Simulation summary

| Compound | System | Method | Remark | Result |
|---|---|---|---|---|
| amorphous In-Ga-Zn oxide (In:Ga:Zn = 1:3:6) | O atom (bonded to 3 Zn; 3.45 Å from the defect) at an O vacancy holding two H (charge +2; as one H on metal and a hydroxyl; the missing O was bonded to 2 Ga and 1 Zn; nearest metals Ga at 1.8 Å, Ga at 1.9 Å, Zn at 2.6 Å, Zn at 3.2 Å and Ga at 3.4 Å) | HSE06 on r2SCAN geometries | such values missed their lab check; a learned potential made the glass | C_Q(¹⁷O) 3.96 MHz |
| cubic diamond (carbon) | Ge_C–C_i complex, energetically preferred configuration in each charge state | DD-r2SCAN | - | relaxation volume in charge state +1 with the Fermi level at the valence band maximum 21.1 Å3; Ω_rel for q = +1 with EF at the conduction-band minimum 22.0 Å3; lower bound over defect orientations of the formation energy change per unit tensile biaxial strain in the (001) plane, charge +1, Fermi level at VBM -1270 meV/%; upper bound over defect orientations of the formation energy change per unit tensile biaxial strain in the (001) plane, charge +1, Fermi level at VBM -772 meV/%; lowest slope of formation energy vs. tensile strain among defect orientations, uniaxial stress along [110], charge +1, Fermi level at the valence band maximum -661 meV/%; maximum strain derivative of the defect formation energy over orientations, uniaxial tension along [110], charge state +1, Fermi level at the VBM -333 meV/% |
| cadmium(II) telluride | P_Te–P_Te complex, charge +1, C2v symmetry, local vibrational mode: the 3rd highest of 5, shared by the defect's P and P | DFT (r2SCAN) | - | fractional contribution to the mode's kinetic energy from the defect's other phosphorus atom 0.44; KE(P)/KE(mode) for one of the defect's two P atoms 0.43; largest single-atom fractional contribution to the mode kinetic energy among the 4 Cd neighbors 2.60 Å away from the P of the defect 0.03; squared amplitude of the normalized mass-weighted eigenvector on a Cd atom 2.60 Å from the defect P, 2nd largest of 4 such values 0.03; kinetic energy fraction of the mode localised on the 3rd largest contributor of the 4 Cd neighbours at 2.60 Å from the defect P 0.03; fraction of the mode's kinetic energy on a Cd atom 2.60 Å from the defect's P atom (4th largest fraction among 4 such atoms) 0.03 |
| isolated slab with 6 metal-atom layers built from bulk ferroelectric Pca21 Hf0.5Zr0.5O2 in the (111) orientation | polar axis c, Hf and Zr in alternate planes, with 1 × (OH⁻ added on the positive face and H⁺ added on the negative face), doped with 1 Sr for Hf and 1 O vacancy per 45 Å² cell, dopants in the outermost cation layer at the polarization's negative face | one-shot HSE06 on r2SCAN+rVV10 orbitals and geometries | not checked against measurements; includes a lasting rearrangement of the host; sensitive to the arrangement of H; the k-mesh can miss a band edge | ionization potential E_vac − E_VBM at the positively polarized surface 7.34 eV; IE of the P⁻ face 5.88 eV; electron affinity E_vac − EC on the side with positive bound polarization charge 2.30 eV; depth of the conduction band minimum below the vacuum level of the negative polar face 0.84 eV; computed electronic band gap (counting any surface states) 5.04 eV |
| a-Al2O3 with OH coverage of 7.2 nm⁻² | C atom (in C12H33N4Zr; bonded to 2 H, N and C; one of 4 alike) of reacted Zr(NEtMe)4 (turned into C12H33N4Zr (with H from the slab, on O)), adsorption density 0.45 nm⁻² | HSE06 ΔSCF on r2SCAN+rVV10 geometries | not checked against measurements; one small patch, and a learned potential made the glass; the surface is metastable, as it has a lower form; other products may be lower | C 1s core-electron binding-energy shift referenced to the C with 2 H, N and C neighbours in gas-phase TEMAZr 0.03 eV |
| In on Mo's site in amorphous MoN | mean over sites | RPBE on r2SCAN geometries | not checked against measurements; a learned potential made the glass; only 2 sites gave a value; sites were chosen for an easy hop of the host's atom | binding energy of the solute–V_Mo pair at neighbouring sites (positive = bound) 1.09 eV |
| amorphous oxide of In and Ga in the atomic ratio 1:1 | O atom (bonded to 2 In and 2 Ga; 3.72 Å from the defect) at an O vacancy with one H 2.4 Å away (charge -1; as H on metal; the missing O was bonded to 1 In and 2 Ga; the metals nearest to the vacant site are Ga at 1.3 Å, In at 1.9 Å, Ga at 2.2 Å, Ga at 3.6 Å and In at 3.6 Å) | HSE06 on r2SCAN geometries | such values missed their lab check; a learned potential made the glass; metals trap two of the electrons, and in HSE06 such forms are almost never as stable as charge +1 | C_Q(¹⁷O) 3.32 MHz |
| clean monoclinic HfO2(-111) surface | F atom (bonded to Hf of the surface) of reacted SF4 (split into F3S (on Hf and O) and F (on Hf)), adsorption density 0.76 nm⁻² | r2SCAN+rVV10 | other products may be lower | F(adsorbate)-Hf(surface) bond distance 1.92 Å; z coordinate relative to the highest non-hydrogen atom of the slab without adsorbate 0.6 Å |